First-principles data

InGaZnO4 (amorphous), In atom (bonded to 6 O at 2.10 to 2.39 Å), defect-free quenched configuration #2; r2SCAN meta-GGA (remark: such values missed their lab check, which had only other elements; a learned potential made the glass); nuclear quadrupole interaction constant C_Q(¹¹⁵In) -159 MHz; η (EFG) 0.89